Task: estimate the PBE0-D3(BJ)//ωB97X-D3(BJ) result for gas-phase MoO2ClI fragmenting into MoOClI and atomic oxygen (remark: not checked against measurements).
Answer: bond dissociation energy at 0 K 5.82 eV

Q: What does ωB97M-V//ωB97X-D3(BJ) give for the gas-phase dissociation MoCpMe2 → MoMe2 + Cp (remark: not checked against measurements; a ground state's spin is unsure)?
A: The bond dissociation energy at 0 K is 3.34 eV.

Task: estimate the PBE0-D3(BJ)//ωB97X-D3(BJ) result for the gas-phase dissociation Ni(C2Me2)(CO)2 → Ni(C2Me2)(CO) + CO (C2Me2: 2-butyne) (remark: not checked against measurements).
Answer: bond dissociation energy at 0 K 1.71 eV

Q: What does ωB97M-V//ωB97X-D3(BJ) give for the gas-phase dissociation InH2Br → InHBr + H (remark: not checked against measurements)?
A: The bond dissociation energy at 0 K is 2.94 eV.

Q: What does B2GP-PLYP-D3(BJ)//ωB97X-D3(BJ) give for gas-phase CH2FCl fragmenting into CH2F and atomic chlorine (remark: not checked against measurements)?
A: The bond dissociation energy at 0 K is 3.48 eV.

Q: What does PBE0-D3(BJ)//ωB97X-D3(BJ) give for the gas-phase dissociation AlCl(NEt2) → AlCl + NEt2 (remark: not checked against measurements)?
A: The bond dissociation energy at 0 K is 1.88 eV.

Q: What does r²SCAN-D4//ωB97X-D3(BJ) give for the gas-phase dissociation AlMe(NHMe) → Al(NHMe) + CH3 (remark: not checked against measurements)?
A: The bond dissociation energy at 0 K is 1.80 eV.

Task: estimate the PBE0-D3(BJ)//ωB97X-D3(BJ) result for the gas-phase dissociation BF3(SMe2) → BF3 + Me2S (remark: not checked against measurements).
Answer: bond dissociation energy at 0 K 0.47 eV